First-principles data

At the r2SCAN level, CsCu2VSe4 in Pma2 shows a density of 4.32 g cm⁻³, an E_hull (compound itself excluded from the hull) of 23 meV per atom and a cohesive energy of 3.75 eV atom⁻¹.